Computed values

ordered Mg0.5Cd0.5Cl2, two-dimensional crystal, uniaxial ΔL/L_0 = +2% along the in-plane direction orthogonal to a shortest lattice vector by PET-OMAD-S+D3(BJ) (machine-learned potential) => energy relative to the unstrained cell 1.582 meV/atom, uniaxial stress, positive in tension 0.637 N/m
Sc3Ga2AlN6 in P3m1, -1.5% biaxial strain in the (0001) plane by DFT-PBE => energy relative to the unstrained cell 4.763 meV/atom, mean in-plane stress, positive in tension -3.991 GPa
CdSnSi2O6 in C2/c, -1.2% biaxial strain in the (001) plane by SevenNet-l3i5 (machine-learned potential) => energy relative to the unstrained cell 1.835 meV/atom, mean in-plane stress, positive in tension -1.895 GPa
cubic barium zirconium oxide, +1.6% strain applied along the [111] axis by PET-OMAD-S (machine-learned potential) => energy relative to the unstrained cell 2.374 meV/atom, uniaxial stress, positive in tension 3.234 GPa
cubic ordered Ge0.125Si0.875 in P-43m, biaxial ε_∥ = -3.6%, (001) plane by DFT-r2SCAN => energy relative to the unstrained cell 31.71 meV/atom, mean in-plane stress, positive in tension -7.215 GPa
monoclinic ScRh6C2S2 in Pm, biaxial ε_∥ = +3%, (100) plane by PET-OMat-S (machine-learned potential) => energy relative to the unstrained cell 11.39 meV/atom, mean in-plane stress, positive in tension 4.288 GPa
Sc3InN4 in R-3m, -4.5% uniaxial strain along [0001], other dimensions held by DFT-PBEsol (remark: doubtful) => energy relative to the unstrained cell 30.55 meV/atom
trigonal ordered MoSe1.5Te0.5 in P3m1, biaxial ε_∥ = -1.2%, (0001) plane by SevenNet-0+D3(BJ) (machine-learned potential) => energy relative to the unstrained cell 3.836 meV/atom, mean in-plane stress, positive in tension -2.461 GPa
trigonal ordered W0.5Mo0.5S1.5Se0.5 in P3m1, -2.25% (0001) biaxial strain, out-of-plane dimension fixed by PBE+D3(BJ) => energy relative to the unstrained cell 17.37 meV/atom, mean in-plane stress, positive in tension -6.953 GPa
monoclinic TiWN in Cm, -2.25% (001) biaxial strain, out-of-plane dimension fixed by PET-OMAD-S (machine-learned potential) => energy relative to the unstrained cell 22.62 meV/atom, mean in-plane stress, positive in tension -14.44 GPa
Cs3Cu8Se6 in C2/m, -0.5% biaxial strain in the (001) plane by DFT-PBEsol => energy relative to the unstrained cell 0.429 meV/atom, mean in-plane stress, positive in tension -0.478 GPa
CuAu-I-type GaAs0.5Sb0.5, biaxial ε_∥ = +1.2%, (001) plane by r2SCAN+SOC => energy relative to the unstrained cell 2.355 meV/atom, mean in-plane stress, positive in tension 1.200 GPa
tetragonal Ba2SnTiO6 in P4mm, shear strain of +3% between the [001] and [100] directions by DFT-r2SCAN => energy relative to the unstrained cell 4.095 meV/atom, shear stress 3.221 GPa
rhombohedral ordered Ga0.2Al0.8As in R3m, +1.2% strain applied along the [0001] axis by PET-OMat-S (machine-learned potential) => energy relative to the unstrained cell 1.342 meV/atom, uniaxial stress, positive in tension 1.484 GPa
orthorhombic Pb2ZrSnO6 in Amm2, biaxial ε_∥ = -3%, (100) plane by MACE-MPA-0 (machine-learned potential) => energy relative to the unstrained cell 21.50 meV/atom, mean in-plane stress, positive in tension -8.426 GPa
cubic BN (boron nitride) in F-43m, -1.2% strain applied along the [110] axis by DFT-PBE => energy relative to the unstrained cell 2.459 meV/atom, uniaxial stress, positive in tension -10.95 GPa
monoclinic hafnium dioxide, biaxial ε_∥ = +2%, (001) plane by PET-OMat-S (machine-learned potential) => energy relative to the unstrained cell 11.14 meV/atom, mean in-plane stress, positive in tension 7.563 GPa
orthorhombic ordered Sn0.5Ge0.25Si0.25O2 in Imm2, biaxial ε_∥ = -2.4%, (001) plane by SevenNet-l3i5+D3(BJ) (machine-learned potential) => energy relative to the unstrained cell 11.74 meV/atom, mean in-plane stress, positive in tension -7.615 GPa
RhNiAl2 in P4/mmm, +2.4% uniaxial strain along [001] by MACE-MPA-0 (machine-learned potential) => energy relative to the unstrained cell 3.500 meV/atom, uniaxial stress, positive in tension 3.528 GPa
trigonal Nb2Ti3W3N8 in P3m1, biaxial ε_∥ = +3%, (0001) plane by PET-OMAD-S (machine-learned potential) => energy relative to the unstrained cell 31.30 meV/atom, mean in-plane stress, positive in tension 16.03 GPa
CuGaBr4, sheet, +1% biaxial strain in its plane by MACE-MPA-0 (machine-learned potential) => energy relative to the unstrained cell 0.904 meV/atom, mean in-plane stress, positive in tension 0.330 N/m
beta-trisilicon tetranitride, +2.4% (0001) biaxial strain, out-of-plane dimension fixed by non-SCC DFTB (tight binding) => energy relative to the unstrained cell 25.43 meV/atom, mean in-plane stress, positive in tension 15.12 GPa
Pu2C3-type diyttrium tricarbide, +2.25% (001) biaxial strain, out-of-plane dimension fixed by SevenNet-0 (machine-learned potential) => energy relative to the unstrained cell 11.69 meV/atom, mean in-plane stress, positive in tension 5.692 GPa
β-chromic phosphate in Cmcm, biaxial ε_∥ = -3%, (001) plane by MACE-MPA-0 (machine-learned potential) (remark: not the ground state) => energy relative to the unstrained cell 18.70 meV/atom, mean in-plane stress, positive in tension -9.535 GPa